First-principles data

| crystal | symmetry | case | functional | result |
|---|---|---|---|---|
| ruthenium phosphide RuP3 | C2/c | - | DFT-HSE06 | magnetic moment 0.00 μB per atom |
| Ba2H3I | P-3m1 | - | HSEsol | magnetic moment 0.00 μB per atom |
| LiBe(CO3)F | R3 | - | DFT-r2SCAN | electronic permittivity by r2SCAN 2.02 |
| cesium sodium gold oxide CsNa2AuO2 | Pnnm | - | DFT-r2SCAN | density 5.66 g/cm³; energy above competing phases -2 meV/atom; cohesive energy 3.17 eV/atom |
| Cs2MnPdCl6 | I4/mmm | - | r2SCAN+U+rVV10 | computed band gap 0.57 eV |
| Sr4As2O | I4/mmm | - | AFQMC on cohesion (against r2SCAN) | correction by AFQMC to the cohesive energy -0.12 eV per atom |
| BaIn2Se4 | I422 | - | DFT-r2SCAN | volume 31.9 Å³ per atom |
| scandium hafnium germanide ScHfGe4 | Amm2 | - | DFT-r2SCAN | volume 18.0 Å³ per atom |
| lithium silver oxide Li2Ag4O3 | C2/m | - | PBEsol, at 300 K with vibrations | volume at 300 K with vibrations by PBEsol 13.35 Å³ per atom |
| iron ruthenium chloride Fe2RuCl6 | R-3 | - | the learned potential PET-OMATPES, at its own relaxed structure and not DFT's | volume, as a learned potential alone relaxes it 21.56 Å³ per atom; formation energy, as a learned potential alone relaxes it -0.899 eV per atom; energy above rivals, as a learned potential alone relaxes it 46 meV per atom |
| Ba2Hg2Te3F2 | I-4m2 | - | DFT-HSE06 | computed band gap 1.33 eV |
| Li-Sr-Bi compound LiSrBi | P-62m | - | DFT-HSE06 | computed least direct gap 1.18 eV; density 5.64 g/cm³; energy above competing phases 26 meV/atom |
| Bi4As2Te3 | P-3m1 | - | r2SCAN+rVV10 | density 8.10 g/cm³; energy above competing phases 28 meV/atom; cohesive energy 2.79 eV/atom |
| radium strontium oxide Ra7SrO8 | P4/mmm | - | r2SCAN+rVV10 | magnetic moment 0.00 μB per atom |
| YCo2S | P4mm | no spin | DFT-r2SCAN | shear modulus 66 GPa; Young's modulus 169 GPa |
| barium hexafluorophosphate | P-1 | - | r2SCAN+rVV10 | formation energy -3.19 eV per atom |